| crystal | symmetry | theory | remark | result |
|---|---|---|---|---|
| Ni2TeS2 | P3 | r2SCAN+rVV10 | - | largest atomic magnetic moment 0.35 μB; volume magnetization μ_0M 0.01 T; magnitude of the spin polarization at the Fermi level 21 % |
| CaMn2Co5 | P-3m1 | DFT-r2SCAN | the magnetic order is undecided | largest atomic magnetic moment 3.50 μB; volume magnetization μ_0M 1.51 T; magnitude of the spin polarization at the Fermi level 26 %; ferromagnetic stabilization energy relative to the lowest competing magnetic order 0.0 meV per magnetic atom |
| Nb3MnC | Cm | DFT-r2SCAN | - | largest atomic magnetic moment 3.89 μB; volume magnetization μ_0M 0.51 T; magnitude of the spin polarization at the Fermi level 1 % |
| La4NiMn3O12 | R-3 | r2SCANh | - | largest atomic magnetic moment 3.85 μB; volume magnetization μ_0M 0.65 T; ferromagnetic stabilization energy relative to the lowest competing magnetic order 13 meV per magnetic atom |
| VB2O4 | Pccn | r2SCAN+U | - | largest atomic magnetic moment 2.33 μB; volume magnetization μ_0M 0.00 T; ferromagnetic stabilization energy relative to the lowest competing magnetic order -7 meV per magnetic atom |
| RbRuO2 | Cmcm | DFT-r2SCAN | - | largest atomic magnetic moment 1.60 μB; volume magnetization μ_0M 0.00 T; ferromagnetic stabilization energy relative to the lowest competing magnetic order -174 meV per magnetic atom |
| ScNb2Pd | P4/nmm | DFT-r2SCAN | - | largest atomic magnetic moment 0.35 μB; volume magnetization μ_0M 0.01 T; magnitude of the spin polarization at the Fermi level 0.00 %; ferromagnetic stabilization energy relative to the lowest competing magnetic order 27 meV per magnetic atom |
| NiHfS3 | P21/m | r2SCAN+rVV10 | - | largest atomic magnetic moment 1.26 μB; volume magnetization μ_0M 0.00 T; ferromagnetic stabilization energy relative to the lowest competing magnetic order -271 meV per magnetic atom |
| Nb4CrC4 | I4/m | DFT-r2SCAN | - | largest atomic magnetic moment 2.50 μB; volume magnetization μ_0M 0.00 T; magnitude of the spin polarization at the Fermi level 0.00 %; ferromagnetic stabilization energy relative to the lowest competing magnetic order -51 meV per magnetic atom |
| Na2OsF7 | C2/m | DFT-r2SCAN | - | largest atomic magnetic moment 1.40 μB; volume magnetization μ_0M 0.00 T; ferromagnetic stabilization energy relative to the lowest competing magnetic order -1 meV per magnetic atom |
| GaV3O6 | Ia-3 | r2SCAN+U | - | largest atomic magnetic moment 1.52 μB; volume magnetization μ_0M 0.00 T; ferromagnetic stabilization energy relative to the lowest competing magnetic order -13 meV per magnetic atom |
| K3Sr5Nb4V4O24 | C2 | DFT-r2SCAN | - | largest atomic magnetic moment 0.90 μB; volume magnetization μ_0M 0.12 T; magnitude of the spin polarization at the Fermi level 100 %; ferromagnetic stabilization energy relative to the lowest competing magnetic order 6 meV per magnetic atom |